Computed values

Compound  Symmetry  System  experiment  Functional  Remark  Result
MgY2ScC  P4/mmm  Hf substituting for Sc, 1 in 6  -  PBEsol  -  substitutional energy 0.08 eV
titanium arsenide  P2_13, #198  (001) surface, 12.5 Å film  -  PBEsol  -  average DOS within approximately ±0.4 eV of the Fermi level 0.630 states/eV per atom
TiTa4Mo5  P4/mmm, #123  -  -  BEEF-vdW  -  average DOS within approximately ±0.2 eV of the Fermi level 0.915 states/eV per atom
La2PoH4  R-3m, #166  Bi replacing Po, 1 in 4  -  r2SCAN+D4  -  calculated maximum bandgap in the neighbourhood of the Fermi energy 1.153 eV; calculated energy gap between occupied and unoccupied states 0.000 eV
Ca3Ni4Si4N3  I4/mmm, #139  -  -  r2SCAN+rVV10  -  average DOS within approximately ±0.4 eV of the Fermi level 0.252 states/eV per atom
Ba2Pd6GaAl  R-3  -  -  PBEsol  -  lowest zone-center optical phonon frequency (negative if imaginary) 50.24 cm^-1
Sr2O5I  C2, #5  (100) surface, 13.6 Å film  -  PBEsol  -  vacuum work function 3.93 eV
HfZrCSi  P4/mmm, #123  (110) surface, 5.0 Å film  -  SevenNet-0 (machine-learned potential)  -  surface energy γ 0.76 J/m2
chalcopyrite zinc tin phosphide  -  Mo replacing Sn, 1 in 10  -  PBEsol+DMFT  -  maximum dynamically screened moment of a d shell in the paramagnetic state 1.695 μB; max. instantaneous d moment 2.280 μB
Ca4Ni3Bi8  P-4m2  neutral Ca vacancy (11-fold site), 30-atom cell, from the pure elements  -  PBEsol  -  formation enthalpy 2.47 eV
Nb8Pt  I4/mmm, #139  (110) surface, 13.7 Å film  -  HSE06  doubtful: it includes the strain energy of another functional's geometry  surface energy γ 2.76 J/m2
PtCuAl  F-43m  (110) surface, 10.2 Å film  -  vdW-DF-cx  doubtful: it includes the strain energy of another functional's geometry  surface energy γ 1.47 J/m2
NiPd7B4  Cm, #8  -  -  r²SCAN  -  enthalpy of formation -0.24 eV/atom
W2CoPt  I4/mmm, #139  neutral Co on the W site, 36-atom cell, from the pure elements  -  r2SCAN+rVV10  -  formation enthalpy -0.35 eV
antifluorite Mg2Ge  Fm-3m  Re substituting for Mg, 1 in 16  -  r²SCAN  -  a-axis lattice constant 6.320 angstrom; average distance from the dopant site to its 4 nearest neighbors 2.623 angstrom; volumetric strain based on volume per atom -2.131 %
AlGeO3  P-31m, #162  (10-10) surface, 4.2 Å film  -  HSE06  -  ionization energy 7.42 eV
Fe2CoNi3  Cmmm, #65  neutral C in an interstitial position, 36-atom cell  -  r²SCAN  -  average DOS within approximately ±0.4 eV of the Fermi level 0.567 states/eV per atom; spin polarization near EF -51.25 %; total spin magnetic moment of the cell 56.78 μB; largest single-site spin moment (m_max) 3.065 μB
CsMgInAs2  C2/m, #12  -  -  PBEsol  -  lowest zone-center optical phonon frequency (negative if imaginary) 37.26 cm^-1
KF  Pm-3m  (110) surface, 9.0 Å film  KF (Fm-3m): ionisation energy = 10.44 eV (photoelectric threshold)  HSE06  -  ionization energy 6.82 eV
La6GeBi2Te3  C2/m, #12  neutral Ge on the Bi site, 36-atom cell, from the pure elements  -  r²SCAN  -  formation enthalpy 0.33 eV
Co4Ni3  Immm  (100) surface, 3.6 Å film  -  r2SCAN+rVV10  -  vacuum work function 4.29 eV
CuMn2S4  I4_1/amd, #141  Ge replacing Mn, 1 in 8  -  PBEsol  -  substitutional energy 0.71 eV
CuSbSe  Pnma  (010) surface, 8.2 Å film  -  r²SCAN  -  vacuum work function 4.96 eV
RuSbAs  P2_1/c, #14  (010) surface, 12.8 Å film  -  LDA  -  ionization energy 5.00 eV